At the GGA-PBE level, tetragonal TiIn in P4/mmm shows a density of 7.01 g/cm³, an energy above competing phases of -19 meV/atom, a cohesive energy of 3.95 eV/atom and a states at Fermi level of 0.82 per eV per atom.